HSE06 on r2SCAN geometries gives a metal with a share of the trapped electrons at an O vacancy (charge 0) in reduced-density amorphous InGaZnO4 (ρ = 4.75 g cm⁻³) (remark: such values missed their lab check; a learned potential made the glass; some sites aren't minima in HSE06; some sites include a lasting rearrangement of the glass) a magnitude of the ⁷¹Ga quadrupole coupling constant C_Q, averaged over 16 sites where the metal is Ga of 19.1 MHz, a lower end of the range of unsigned ⁷¹Ga quadrupole couplings C_Q at 16 such gallium sites of 10.3 MHz, a ⁷¹Ga nuclear quadrupole coupling constant C_Q (largest absolute value, 16 sites with Ga in that position) of 28.7 MHz and a standard deviation (1σ) of the magnitude of the ⁷¹Ga quadrupolar coupling constant C_Q over 16 sites where that atom is Ga of 6.8 MHz.